ωB97M-V//ωB97X-D3(BJ) run on the gas-phase dissociation Ru(CO)2(CNMe) → Ru(CO)2 + CNMe, CNMe: methyl isocyanide (remark: not checked against measurements) finished: bond strength (BDE, 0 K) = 1.76 eV
B2GP-PLYP-D3(BJ)//ωB97X-D3(BJ) run on gas-phase dissociative electron attachment e⁻ + SnMe3(tBu) → SnMe2(tBu)⁻ + CH3 (remark: not checked against measurements) finished: thermodynamic threshold energy at 0 K = 1.24 eV
r²SCAN+rVV10 run on HF adsorbed on a bare InAs(110) slab, molecular adsorption, coverage 0.64 nm⁻² finished: Q_Bader(adsorbate), net = -0.09 e, ΔE_vac on adsorption = 0.05 eV
HSE06-D3(BJ)//r²SCAN+rVV10 run on fivefold-coordinated site on GaF₃(011̄2), reaction Ga* + 3 F* + 2 Al(CH3)3(g) → Ga vacancy + GaF(CH3)2(g) + 2 AlF(CH3)2(g) at a top Ga atom (originally bonded to 5 F), surface unit cell of 2.01 nm² (remark: r2SCAN+rVV10 missed its lab check on which materials etch) finished: overall reaction energy per removed atom = 1.57 eV
r²SCAN+rVV10 run on 2×1-reconstructed Si(001) with unrebonded SB steps, otherwise H-terminated, reaction Cl* + H* → HCl(g) (recombinative desorption) at two neighbouring atoms of a step's edge (Si-Cl and Ge-H), surface cell area 4.73 nm² (remark: a state with two lone dangling bonds may have a lower, spin-polarized form; its electronic state is in doubt) finished: zero-point vibrational contribution to the energy of reaction to the separated products = -0.07 eV
a mean-field microkinetic model on RPBE//rev-vdW-DF2 (worse than guessing on published processes) run on thermal atomic layer deposition of Rh on the (111) face of rhodium from (η4-buta-1,3-diene)(η5-cyclopentadienyl)rhodium(I) followed first by CH₃CH₂I and then by H₂, doses: 10 Pa for 2 s then 100 Pa for 10 s then 100 Pa for 10 s, with 5 s purges (remark: this model missed its lab check; the precursor already loosens a ligand as it lands; the model has no sink for the precursor's carbon, so any that stays limits growth; no growth of Rh, with solid C favoured; that may be false, as this functional puts deposition too far uphill; a gap in growth may be false, as a full layer can jam in the model) finished: net Rh atom uptake per ALD cycle at 200 °C = 0.00 atoms/nm²
rev-vdW-DF2 run on SiN(CH3)2 adsorbed on Mo(111) finished: shortest N–Mo bond length between adsorbate and surface = 2.28 angstrom, shortest Si–Mo bond length between adsorbate and surface = 2.54 angstrom, r(C–N) within the adsorbate = 1.48 angstrom, r(N–Si) within the adsorbate = 1.88 angstrom
DFT (LDA) run on lanthanum-substituted tetragonal ZrO₂ (P42/nmc) with a cation doping level of 6.25%, a compensating vacancy concentration of 1.56% of O sites and sequential dopant filling of adjacent cation layers parallel to (010) of the ferroelectric phase, no applied stress or strain, modeled with a Zr₃₀La₂O₆₃ cell (remark: not checked against measurements; the tetragonal cell is distorted, and is tetragonal only on average) finished: ⟨ε∞⟩ = 5.53
r²SCAN+rVV10 run on TiN(111), with a full layer of O in the places of the next N, and H on one O in three, etch step *Ti + *OH + HCl(g) → *Ti-Cl + H2O(g) (HCl turning OH into H2O), surface unit cell of 0.93 nm² (remark: a structure isn't fully relaxed) finished: zero-point correction to the activation barrier from the adsorbed state = 0.11 eV, ΔZPE‡ (separated reactants → TS) = 0.14 eV
RPBE on rescaled r²SCAN geometries run on Al (Fm3̄m), unsupported 0.69-nm-thick nanosheet with (111) faces, made, thickness: 3 atomic layers, adsorbate: H (ordered, top side only), coverage: 7.3 atoms/nm² finished: density of states at the Fermi energy per conductor atom = 0.483 states/(eV atom)
transition-state theory on rev-vdW-DF2//r²SCAN+rVV10 run on α-cristobalite SiO₂(101) with a surface OCH₃ density of 4.9 nm⁻², reaction SiMe3(NMe2) → SiMe3* + NMe2* (opening one of the surface's Si-O bonds; SiMe3(NMe2) = (dimethylamino)trimethylsilane), 1.63 nm² surface unit cell, gas-phase pressure of 10 Pa (remark: this method missed its lab check on sticking probabilities; a lower path may exist; a lower, reacted state exists; the product can fall back, so it assumes a further step that takes 1 s; with estimated vibrations) finished: log10 of net reaction events per site per second at 150 °C, disregarding competing reactions = -44.9, log10 of net reaction events per site per second at 250 °C, disregarding competing reactions = -39.8, log10 of net reaction events per site per second at 350 °C, disregarding competing reactions = -36.2, log10 of net reaction events per site per second at 450 °C, disregarding competing reactions = -33.6
PBE0-D3(BJ)/SMD//B3LYP-D4 with no outer waters run on the aqueous conversion of [Co(NH3)(OH)(H2O)4]⁺ (octahedral, quartet) to [Co(NH3)(OH)(H2O)2]⁺ (tetrahedral, quartet), balanced by liquid water (remark: not checked against measurements; a structure keeps a stray imaginary mode) finished: standard Gibbs free energy change at 25 °C = -5.3 kJ mol⁻¹
DFT-r2SCAN run on missing O atom with 2 H atoms added, near the boundary of amorphous Al₂O₃ on amorphous InGa₃Zn₂O₈, d_int = 0.3 Å (in a-InGa₃Zn₂O₈, from interface #1) (remark: one site in one model; the glass itself may hold the carrier; the passivant doesn't stay bonded at the defect; a nearby site is lower; a lower state of another sort isn't counted; includes a wider rearrangement of the stack; an unsure charge correction; its depth differs with its charge; the same calculation in HSE06 missed its lab check) finished: thermodynamic transition level ε(+4/+2) relative to the valence band maximum of amorphous InGa₃Zn₂O₈ = 1.18 eV
r²SCAN with HSE06 band edges run on alpha-BeO, Ga on the Be site (remark: this method missed its lab check) finished: q_max (stable charge states) = 1 e, q_min (lowest stable charge state) = -3 e
ωB97M-V without VV10//ωB97X-D3(BJ) run on gaseous BH(CO), name: carbonylhydridoboron (remark: not checked against measurements) finished: static isotropic electronic polarizability α_iso = 4.88 Å3
r²SCAN+rVV10//rev-vdW-DF2 run on reaction cyclo[CH2CH2CH2CHCHCH]* → chd* + H* on Al-terminated γ-TiAl(110), chd: 1,3-cyclohexadiene (remark: not checked against measurements; the slab's lower magnetic state isn't used) finished: reaction energy E_rxn, non-interacting separate adsorbates = 0.29 eV
RPBE-D3//r²SCAN+rVV10 run on HCOOH* on hexagonal La₂O₃(0001) hydroxylated to 10.0 OH per nm², coverage 0.83 per nm², reacted: split into CHO2 (on La) and H (on O), 1 O-H bond opened (remark: not checked against measurements; one of several forms of this termination; the surface is metastable, as it has a lower form; other products may be lower) finished: ΔE_ads, reactive, from the gas phase (exothermic < 0) = -1.64 eV
r²SCAN + T-matrix and Boltzmann transport run on ZnO, Al on the Zn site, charge state +1, free-carrier scattering neglected, defect concentration 1 × 10²⁰ cm⁻³ (remark: this method missed its lab check on dopants that give free carriers; the defect's scattering is probably a little low) finished: average phonon-defect relaxation rate 1/τ at 1.5 THz, force-constant change only = 1.0 ns⁻¹, average phonon-defect relaxation rate 1/τ at 2 THz, force-constant change only = 2.7 ns⁻¹, average phonon-defect relaxation rate 1/τ at 3 THz, force-constant change only = 17 ns⁻¹, average phonon-defect relaxation rate 1/τ at 4 THz, force-constant change only = 30 ns⁻¹
a mean-field microkinetic model on RPBE//rev-vdW-DF2 (worse than guessing on published processes) run on thermal ALD of Mo3Si on Si-terminated Mo3Si(110) from MoCl5, then SiHCl3, then H2, doses: 10 Pa for 2 s then 100 Pa for 10 s then 100 Pa for 10 s, with 5 s purges (remark: this model missed its lab check; some by-products' volatility is assumed; etching; that may be false, as this functional puts deposition too far uphill; the amount may depend on the film's assumed reach) finished: net Mo atom uptake per ALD cycle at 300 °C = -11 atoms/nm², net Si atom uptake per ALD cycle at 300 °C = -3.8 atoms/nm², net Mo atom uptake per ALD cycle at 400 °C = -11 atoms/nm², net Si atom uptake per ALD cycle at 400 °C = -3.8 atoms/nm²
DFT-HSE06 run on oxygen vacancy with incorporated sulfur near the interface of amorphous SiO₂ on amorphous InGaZnO₄, model 2, d_int = 0.4 Å (in a-SiO₂, from interface #1) (remark: one site in one model) finished: net spin moment, q = +3 = 1 μ_B, nearest-neighbor distance of the S atom, to O, charge state +3 = 1.584 angstrom, atomic charge of S in the intrinsic atomic orbital basis, charge state +3 = 0.51 e, maximum Hirshfeld spin moment on a single atom (S), charge state +3 = 0.68 μ_B
PBEsol on r²SCAN geometries run on bare W(100), one impact of a neutral 15 eV He atom, incident along the normal, on a line that passes 1.27 Å from W at the top and 1.01 Å from W 1.5 Å below the top, slab at 0 K, at the moment of the greatest force on the projectile (remark: not checked against measurements; one trajectory, not a mean) finished: potential energy referenced to the undisturbed surface and a distant projectile = 12.92 eV
B3LYP-D4/C-PCM with no outer waters run on C₇H₆O₂ dissolved in water, singlet, protonated at carboxyl O; ligand, in any protonation state: benzoate finished: d(O–H) of the most positively charged hydrogen = 0.976 angstrom, ZPE correction = 302.0 kJ mol⁻¹
rev-vdW-DF2 run on solid Sn(C5H8NS2)(Me)2Cl (C5H8NS2 has SMILES S=C([S-])N1CCCC1), molecular crystal, space group P-1, 2 formula units per primitive cell (remark: this method missed its lab check on differences between like compounds) finished: ΔZPVE (solid → vapor) = -3.8 kJ mol⁻¹
rev-vdW-DF2 run on CH₃ adlayer on the Si-terminated NbSi₂(101̄2) surface, 1.53 nm² surface supercell finished: work function at a coverage of 0.7 per nm² = 4.68 eV, Δq_Bader per adsorbate (mean, negative for electron gain) at 0.7 nm⁻² = -0.66 e, work function at a coverage of 2.6 per nm² = 3.98 eV, Δq_Bader per adsorbate (mean, negative for electron gain) at 2.6 nm⁻² = -0.69 e, work function at a coverage of 3.9 per nm² = 3.79 eV, Δq_Bader per adsorbate (mean, negative for electron gain) at 3.9 nm⁻² = -0.69 e